smithsonite (ZnCO3) (space group R-3c) by r²SCAN → density 4.46 g/cm³, energy above competing phases -101 meV/atom, cohesive energy 5.10 eV/atom [observed: density 4.4 g/cm³ (298 K)]
Pd<sub>2</sub>YSi<sub>2</sub> (space group I4/mmm, tetragonal) by r²SCAN → density 7.01 g/cm³, cohesive energy 5.31 eV/atom, states at Fermi level 0.42 per eV per atom
Li<sub>3</sub>Cs<sub>4</sub>F<sub>7</sub> (space group C2/c, monoclinic) by r²SCAN → density 4.10 g/cm³, energy above competing phases 10 meV/atom, cohesive energy 3.96 eV/atom
kotoite (magnesium orthoborate) by GGA-PBEsol → density 3.09 g/cm³ [observed: density 3.04 g/cm³ (kotoite, given as specific gravity)]
Fe<sub>4</sub>MgLiP<sub>4</sub> (space group P-3m1, trigonal) by r²SCAN → density 3.98 g/cm³, energy above competing phases 152 meV/atom, cohesive energy 3.95 eV/atom, states at Fermi level 0.36 per eV per atom
GaTh<sub>2</sub> (space group I4/mcm, tetragonal) by GGA-PBE → density 10.64 g/cm³, energy above competing phases -18 meV/atom, cohesive energy 5.43 eV/atom, states at Fermi level 0.98 per eV per atom
ThCo3 (space group C2/m) by r²SCAN → density 11.11 g/cm³, energy above competing phases 50 meV/atom, cohesive energy 5.08 eV/atom, states at Fermi level 0.79 per eV per atom
D022 MoNi3 (space group I4/mmm) by r²SCAN → density 9.77 g/cm³, energy above competing phases 28 meV/atom, cohesive energy 4.92 eV/atom, states at Fermi level 0.75 per eV per atom
KNa2TaTe4 (space group I-42m) by r2SCAN+rVV10 → density 4.80 g/cm³, energy above competing phases 22 meV/atom, cohesive energy 3.51 eV/atom
PtNp (space group Cmcm, orthorhombic) by r²SCAN → density 15.41 g/cm³, energy above competing phases -107 meV/atom, cohesive energy 6.09 eV/atom, states at Fermi level 0.71 per eV per atom
Cs1 Ge3 Ir1 Pt1 (space group P3m1), no spin by r2SCAN+rVV10 → density 9.05 g/cm³, cohesive energy 4.69 eV/atom, states at Fermi level 0.36 per eV per atom
HfMoTc2 (space group Fm-3m) by r2SCAN+rVV10 → density 12.34 g/cm³, energy above competing phases -34 meV/atom, cohesive energy 6.82 eV/atom, states at Fermi level 0.35 per eV per atom